Calculated properties

When the H-vacancy pair (H_i–V_Si) in Si-I (lowest-energy structure taken separately for each charge) is calculated with HSE, the shift of the defect formation energy on -1.5% hydrostatic volume change, q = +1, Fermi level pinned at the valence band maximum is -46 meV, the shift of the defect formation energy on +1.5% hydrostatic volume change, q = +1, Fermi level pinned at the valence band maximum is 19 meV, the ΔE_f at +2% biaxial strain in the (001) plane, lowest-energy defect orientation, q = +1, E_F = E_VBM is 113 meV and the strain-induced shift in formation energy for the lowest-energy defect orientation, uniaxial stress along [110], +1% strain, q = +1, E_F = E_VBM is -8 meV. When the H-vacancy pair (H_i–V_C) in 4H-SiC in No. 186 (lowest-energy structure taken separately for each charge) is calculated with HSE (remark: not checked against measurements), the change in defect formation energy at -1.5% volumetric strain under hydrostatic deformation, charge state 0 is 25 meV, the change in defect formation energy at +1.5% volumetric strain under hydrostatic deformation, charge state 0 is -34 meV, the formation energy at -2% (001) biaxial strain relative to the unstrained crystal, q = 0 is -255 meV, the formation energy at +2% (001) biaxial strain relative to the unstrained crystal, q = 0 is 12 meV, the E_form(ε = -1%) − E_form(ε = 0), uniaxial σ ∥ [100], q = 0, lowest-energy orientation is -164 meV and the E_form(ε = +1%) − E_form(ε = 0), uniaxial σ ∥ [100], q = 0, lowest-energy orientation is -49 meV. When the F-Cl pair (F_O–Cl_O) in m-ZrO2 (lowest-energy structure taken separately for each charge) is calculated with HSE (remark: not checked against measurements), the change in defect formation energy at -1.5% volumetric strain under hydrostatic deformation, charge state 0 is 102 meV, the change in defect formation energy at +1.5% volumetric strain under hydrostatic deformation, charge state 0 is -136 meV, the formation energy at -2% (001) biaxial strain relative to the unstrained crystal, q = 0 is 523 meV, the formation energy at +2% (001) biaxial strain relative to the unstrained crystal, q = 0 is -477 meV, the ΔE_f (q = 0) at -1% strain under uniaxial stress along [100] is -1 meV and the ΔE_f (q = 0) at +1% strain under uniaxial stress along [100] is -29 meV. We ran HSE on the N-Al pair (N_O–Al_Hf) in monoclinic HfO2 in No. 14 (lowest-energy structure taken separately for each charge) (remark: the supercell may bias an open shell's anisotropy; not checked against measurements) and found that its shift of the defect formation energy on -1.5% hydrostatic volume change, q = +3, Fermi level pinned at the valence band maximum is 9 meV, its shift of the defect formation energy on +1.5% hydrostatic volume change, q = +3, Fermi level pinned at the valence band maximum is -67 meV, its change in defect formation energy at -2% biaxial strain in the (001) plane for charge state +3, with the Fermi level at the VBM is -13 meV, its change in defect formation energy at +2% biaxial strain in the (001) plane for charge state +3, with the Fermi level at the VBM is -215 meV, its formation energy relative to the unstrained crystal at -1% strain under [100] uniaxial stress, charge +3, Fermi energy at the valence band edge is -33 meV and its formation energy relative to the unstrained crystal at +1% strain under [100] uniaxial stress, charge +3, Fermi energy at the valence band edge is 4 meV. We ran HSE on the H-Al pair (H_i–Al_Mg) in MgO in No. 225 (lowest-energy structure taken separately for each charge) (remark: the pair may not be bound; not checked against measurements) and found that its shift of the defect formation energy on -1.5% hydrostatic volume change, q = +2, Fermi level pinned at the valence band maximum is 42 meV, its shift of the defect formation energy on +1.5% hydrostatic volume change, q = +2, Fermi level pinned at the valence band maximum is -42 meV, its ΔE_f at -2% biaxial strain in the (001) plane, lowest-energy defect orientation, q = +2, E_F = E_VBM is 152 meV, its ΔE_f at +2% biaxial strain in the (001) plane, lowest-energy defect orientation, q = +2, E_F = E_VBM is -53 meV, its strain-induced shift in formation energy for the lowest-energy defect orientation, uniaxial stress along [110], -1% strain, q = +2, E_F = E_VBM is 61 meV and its strain-induced shift in formation energy for the lowest-energy defect orientation, uniaxial stress along [110], +1% strain, q = +2, E_F = E_VBM is 46 meV. When Mg on Al's site next to Si on Al's site in wurtzite AlN in P63mc (in its lowest form at each charge) is calculated with HSE (remark: not checked against measurements), the change in defect formation energy at -1.5% volumetric strain under hydrostatic deformation, charge state 0 is 20 meV, the change in defect formation energy at +1.5% volumetric strain under hydrostatic deformation, charge state 0 is -21 meV, the formation energy at -2% (001) biaxial strain relative to the unstrained crystal, q = 0 is 59 meV, the formation energy at +2% (001) biaxial strain relative to the unstrained crystal, q = 0 is -77 meV, the E_form(ε = -1%) − E_form(ε = 0), uniaxial σ ∥ [100], q = 0, lowest-energy orientation is 6 meV and the E_form(ε = +1%) − E_form(ε = 0), uniaxial σ ∥ [100], q = 0, lowest-energy orientation is -23 meV.